First-principles data

ordered MgSiAs$_{1.5}$P$_{0.5}$ (#5) | r²SCAN | r2SCAN-BTE κ$_l$ ∥ a at 300 K: 18.01 W/(m·K) | lattice thermal conductivity along the b axis at 300 K (BTE, r2SCAN): 17.03 W/(m·K) | lattice thermal conductivity along the c axis at 300 K (BTE, r2SCAN): 17.70 W/(m·K) | phonon mean free path at 50% cumulative lattice thermal conductivity at 300 K (BTE, r2SCAN): 219.7 nm | isotopically pure average lattice thermal conductivity at 300 K (r2SCAN, BTE): 17.84 W/(m·K) | relative weight of four-phonon processes in the scattering of heat-conducting phonons at 300 K (r2SCAN Boltzmann transport): 7.6 %